DFT results

At the DFT-r2SCAN level, the (100) surface of Mg6GeO8 [Fm-3m] (remark: on (100), with the saddle 1.44 eV below the gas) shows an activation energy for NH₃ dissociation from the gas phase (this run's DFT functional) of 0.00 eV.